First-principles data

1. Hf2CSe (R3m), (11-20) facet, 6.8 Å thick film: DFT (PBEsol) surface energy 2.33 J/m2
2. Ti2NiAu intermetallic (P4mm), (1 1 0) facet, 8.9 Å thick film: hybrid DFT (HSE06) calculated band gap 0.00 eV